First-principles data

| Formula | Case | Theory | Result |
|---|---|---|---|
| gas-phase protolysis Cu(iPr-amd) + HI → CuI + HiPr-amd | HiPr-amd: N,N'-diisopropylacetamidine, iPr-amd: N,N'-diisopropylacetamidinate | ωB97X-D3(BJ) | Cu-I distance (new bond in the first product) 2.37 Å; Cu-I Mayer bond order (new bond in the first product) 1.04; Hirshfeld charge on the Cu in the first product 0.36 e; H-N distance (new bond in the second product) 1.01 Å; H-N Mayer bond order (new bond in the second product) 0.98 |
| gas-phase reaction CuI + N2H4 → Cu(NH2NH) + HI | - | ωB97X-D3(BJ) | Cu-I distance (reacting bond in the first reactant) 2.37 Å; Cu-I Mayer bond order (reacting bond in the first reactant) 1.04; Hirshfeld charge on the Cu in the first reactant 0.36 e; H-N distance (reacting bond in the second reactant) 1.02 Å; H-N Mayer bond order (reacting bond in the second reactant) 0.99 |